DFT results

MgFeO₂ (R3̄m); PBE; calculated VBM–CBM gap 0.00 eV
IrPtSi₂ (Pmn2₁), ε_[010] = -2.25%, uniaxial; PET-OMat-S (machine-learned potential); strain-induced change in total energy 9.689 meV/atom; uniaxial tensile stress (negative in compression) -9.270 GPa
MoSSe (P-6m2), +0.8% biaxial strain in the (0001) plane; GFN1-xTB (tight binding) (remark: doubtful: it relaxed to a cell whose proportions differ from the given one's by over 8%); volume per atom 19.2 Å3/atom
Zn₄SSeTe₂ (P3m1); PBE; cell length a 4.170 angstrom; lattice parameter c 13.63 angstrom; density ρ 5.078 g/cm3; mean nearest-neighbour (NN) spacing 2.507 angstrom